DFT results

ordered Hf$_{0.5}$Ti$_{0.5}$O$_{2}$ (I$\bar{4}$m2) by PBEsol+U (remark: doubtful) → hole mass (harmonic mean over directions) 2.582 m_e
Tl$_{2}$SrPbI$_{6}$ (C2/m) by GLLB-SC (remark: doubtful) → hole mass (harmonic mean over directions) 1.579 m_e
GaAl$_{3}$PSb$_{3}$ (Cm) by PBEsol → hole mass (harmonic mean over directions) 0.156 m_e, shear modulus (Hill average) 32.33 GPa, Young's modulus (Hill average) 82.03 GPa, Poisson's ratio (Hill average) 0.269, Vickers hardness (empirical estimate) 4.882 GPa
Na$_{3}$Ag$_{2}$Cl$_{5}$ (Immm) by PBE (remark: doubtful) → hole mass (harmonic mean over directions) 1.206 m_e
HfZrSiGeO$_{8}$ (I$\bar{4}$) by PBE → hole mass (harmonic mean over directions) 1.545 m_e, energy of mixing from HfZrGe2O8 and HfZrSi2O8 in the I-4 structure 4.957 meV/atom
In$_{2}$HfSiO$_{7}$ (Cm) by PBEsol (remark: doubtful) → hole mass (harmonic mean over directions) 3.104 m_e
InBi$_{2}$GaO$_{6}$ (R3) by rSCAN → hole mass (harmonic mean over directions) 2.801 m_e
Hf$_{2}$SiGeO$_{8}$ (Immm) by PBE → hole mass (harmonic mean over directions) 1.683 m_e